Simulation summary

r²SCAN+rVV10 and r²SCAN predicts that CdAlAsSe (#160) has a mean longitudinal polar phonon of 31 meV.
r2SCAN meta-GGA gives CdZnSeS (#156) a mean longitudinal polar phonon of 33 meV.
r2SCAN meta-GGA gives 4H-AlN a mean longitudinal polar phonon of 113 meV.
r²SCAN+rVV10 and r²SCAN predicts that Ba4P3 (#55) has a mean longitudinal polar phonon of 24 meV.